According to LAK on r2SCAN geometries, an In atom (neighbours O at 2.04, 2.06, 2.07 and 2.09 Å; nearest metal In at 3.04 Å; 2.32 Å from the defect) at an O vacancy (charge +1; the missing O was bonded to 2 In and 1 Ga; nearest metals Ga at 1.8 Å, In at 2.3 Å, In at 2.6 Å, Zn at 2.7 Å and Ga at 3.1 Å) in low-density non-crystalline InGaZnO<sub>4</sub> (mass density 4.75 g/cm³) (remark: a learned potential made the glass; this form is never the stable one in HSE06) has an atomic s spin population ρ<sub>s</sub> in the PAW sphere of 0.006 electrons, a p-orbital spin population in the atom's PAW sphere of 0.005 electrons and a d spin density integrated over the atom's PAW sphere of 0.006 electrons.